{"formula": "MoS2/MoS2/WS2 trilayer (bottom to top) with AbA CaC AbA stacking", "case": "site letters run upward, cations lowercase and anions uppercase, layers constrained to equal in-plane lattice constants", "xc": "HSE06 on r²SCAN+rVV10 geometries", "remark": "not checked against measurements", "valence band maximum relative to the vacuum above (at Γ) [eV]": -5.773, "share of the valence band maximum on layer 1 from the bottom [%]": 12, "share of the valence band maximum on layer 2 from the bottom [%]": 48, "share of the valence band maximum on layer 3 from the bottom [%]": 40, "conduction band minimum relative to the vacuum above (at K) [eV]": -4.248, "share of the conduction band minimum on layer 1 from the bottom [%]": 0.00}